Computed values

compound, space group, theory, formation energy [eV/atom]
MnCs2O4, Cc, r2SCAN+U, -1.67
Ga5Pt2Y4, P2/m, DFT-r2SCAN, -0.84
RuHfBa2O6, Fm-3m, DFT-r2SCAN, -2.84
BaLa2Zn6, P6/mmm, DFT-r2SCAN, -0.28
UHgCl4, C2/c, r2SCAN+rVV10, -1.70
PaCaBa2O6, P21/c, DFT-r2SCAN, -3.24
Ce9Ni26P12, P-6m2, DFT-r2SCAN, -0.83
Pt2HgSe3, P-3m1, DFT-r2SCAN, -0.43
RaLaCuO5B, P4bm, r2SCAN+U, -2.76
CuHoPbSe3, Pnma, DFT-r2SCAN, -1.19
Ga3Fe2Ba, Cmcm, DFT-r2SCAN, -0.26
Na3Ca2AuO6, C2/m, DFT-r2SCAN, -1.81
WCe3O6Cl3, P63/m, r2SCAN+U, -3.17
La3SbN, Cmmm, r2SCAN+rVV10, -1.25
AlGa2Hf2, C2/m, DFT-r2SCAN, -0.54
Ni2RhPt5, Pbam, DFT-r2SCAN, -0.08